Computed values

Y3Sc5N8 (space group Pm), neutral N vacancy (site 1 of 8), 32-atom cell, from the pure elements
functional: SevenNet-0 (machine-learned potential)
E_form: 3.57 eV

Be2La2O5 (space group C2/c), N substituting for O (site 3 of 4), 1 in 20
functional: DD-r2SCANH
calculated energy gap between occupied and unoccupied states: 3.328 eV
total spin magnetic moment of the cell: 1 μ_B
largest atomic spin magnetic moment: 0.582 μ_B

BaPb3 (0001) surface (space group R-3m), 5.7 Å film
functional: HSE12s
remark: doubtful
DOS within ~0.2 eV of E_F: 0.472 states/eV per atom

InGa5N5As (space group Cm), neutral Cu interstitial, 36-atom cell, from the pure elements
functional: DFT (PBEsol)
E_form: 2.44 eV

Rb2PdBr4Cl2 (space group I4/mmm), (101) surface, 17.6 Å film
functional: sX-LDA
E_vac − E_CBM: 5.71 eV

cubic SrTiO3 (space group Pm-3m), Ir substituting for Sr, 1 in 8
functional: hybrid DFT (HSE06)
remark: doubtful: the cell's symmetry or starting geometry may have kept it from a lower structure
substitution energy: 10.85 eV

Au2Pd3Sn2 (001) surface (space group C2/m), 6.5 Å film
functional: r2SCAN+SOC
E_vac − E_F: 4.54 eV

In5P3Sb2 (100) surface (space group C2), 14.5 Å film
functional: HISS+SOC
calculated bandgap: 1.59 eV